amorphous Si3N4 with 4.3 NH2 and 4.3 NH per nm², carrying the product of Ru(dmbd)(CO)3 → Ru(dmbd)(CO)2* + CO, reaction Ru(dmbd)(CO)2* + H2 → Ru(dmbd)(CO)2(H2) (which leaves the surface), 1.16 nm² cell, gas at 10 Pa by transition-state theory on ωB97M-V//r2SCAN+rVV10 (remark: not checked against measurements; its edge-sharing tetrahedra may be unusually reactive; one patch of a glass that a learned potential made; the slab has a lower form) → Arrhenius activation energy at 250 °C, relative to the adsorbed state 1.07 eV, log10(k/s⁻¹) from the adsorbed state at 250 °C 2.9, common logarithm of the rate coefficient for the reverse process (per second) at 250 °C 7.1, Arrhenius-form activation energy for release of the gaseous product from the surface at 250 °C 0.59 eV, log10(k$_{des}$/s⁻¹) of the gaseous product at 250 °C 11.9, log10 of the reactive sticking coefficient at 250 °C -10.2
methylated a-SiO$_2$ representing SiOCH, with surface densities of 2.8 nm⁻² for Si-CH$_3$ and 1.4 nm⁻² for OH, reaction O-[C3H9Si]* + MoCl5 → O-MoCl4* + [C3H9Si]Cl at a full inhibitor layer of (dimethylamino)trimethylsilane (bound by SiMe3(NMe2) + H* → SiC3H9* + C2H7N; 0.7 per nm²), 1.45 nm² cell, gas at 10 Pa by transition-state theory on HSE06-D3(BJ)//r2SCAN+rVV10 (remark: not checked against measurements; one patch of a glass that a learned potential made; the slab may have a lower form; with estimated vibrations) → Arrhenius activation energy at 400 °C, relative to the adsorbed state 2.02 eV, log10(k/s⁻¹) from the adsorbed state at 400 °C -3.3, common logarithm of the rate coefficient for the reverse process (per second) at 400 °C -3.3, log10 of the reactive sticking coefficient at 400 °C -15.3
bare (110) face of tungsten, reaction [C4H9N]H* + HfCl4 → [C4H9N]HfCl3* + HCl at a full inhibitor layer of butylamine (bound by BuNH2 → C4H10N* + ½ H2; 6.1 per nm²), less one molecule per cell,, 1.48 nm² cell, gas at 10 Pa by transition-state theory on rev-vdW-DF2//r2SCAN+rVV10 (remark: not checked against measurements; from a constrained structure, not a true saddle; the top may be a constrained point on the way into the layer; with estimated vibrations) → Arrhenius activation energy at 250 °C, relative to the adsorbed state 2.24 eV, log10(k/s⁻¹) from the adsorbed state at 250 °C -9.4, log10 of the reactive sticking coefficient at 250 °C -23.6
a-Al$_2$O$_3$ (7.2 OH/nm²), reaction O-H* + MoCl5 → O-MoCl4* + HCl at a full inhibitor layer of pyrrole (bound by pyrrole + OH* → C4H4N* + H2O; 2.7 per nm²), less one molecule per cell,, 1.11 nm² cell, gas at 10 Pa by transition-state theory on r2SCAN+rVV10 (remark: not checked against measurements; an unconfirmed saddle; one patch of a glass that a learned potential made; the slab has a lower form; with estimated vibrations) → Arrhenius activation energy at 400 °C, relative to the adsorbed state 0.87 eV, log₁₀ of the Arrhenius prefactor for the surface reaction starting from the adsorbed state, in s⁻¹, at 400 °C 13.2, log10(k/s⁻¹) from the adsorbed state at 400 °C 6.7, common logarithm of the rate coefficient for the reverse process (per second) at 400 °C 11.1, log10 of the reactive sticking coefficient at 400 °C 0.0